an isolated Rh adatom at a close-packed step edge of Ta(110) was studied in DFT (PBEsol) (remark: the same calculation in r2SCAN+rVV10 missed its lab check on metal adatoms), where its adsorption energy at the step foot, relative to the free atom (negative = bound) equals -7.931 eV. Within DFT (r2SCAN), Mg-doped wurtzite ZnO with Mg on 50% of cation sites (fully relaxed Zn24Mg24O48 supercell, one special quasi-random structure) (remark: the same calculation in r2SCAN+rVV10 missed its lab check) is found to have an electronic dielectric constant in the basal plane of 3.38 and an electronic dielectric constant along [0001] of 3.45.